Q: What does HISS give for an O vacancy near the interface of amorphous SiO2 on amorphous InGaZnO4 (model 2) (0.5 Å into the amorphous SiO2 from interface 2, at a site bonded to 1 Si + 2 Zn) (remark: one site in one model; one charge is only metastable; includes a wider rearrangement of the stack; not converged with the cell's size; the same calculation in HSE06 missed its lab check)?
A: The (+2/+1) charge transition level above the VBM of amorphous InGaZnO4 is 3.60 eV.

Q: What does HSE give for oxygen vacancy with incorporated hydrogen near the interface between amorphous Al2O3 and the amorphous InGaZnO4 beneath it (distance from interface 1 into the amorphous InGaZnO4: 2.4 Å) (remark: one site in one model; one charge is only metastable; the glass itself may hold the carrier; the passivant doesn't stay bonded at the defect; a nearby site is lower; a lower state of another sort isn't counted; includes a wider rearrangement of the stack; this method missed its lab check)?
A: The (+3/+1) charge transition level above the VBM of amorphous InGaZnO4 is 2.73 eV.

Q: What does r²SCAN give for V_O defect in the interface region of a-HfO2 on a-InGaZnO4 (distance from interface 1 into the amorphous HfO2: 0.0 Å) (remark: one site in one model; one charge is only metastable; includes a wider rearrangement of the stack; a lower structure may be missing; the same calculation in HSE06 missed its lab check)?
A: The (+2/+1) charge transition level above the VBM of amorphous InGaZnO4 is 4.11 eV and the (+2/0) charge transition level above the VBM of amorphous InGaZnO4 is 2.54 eV.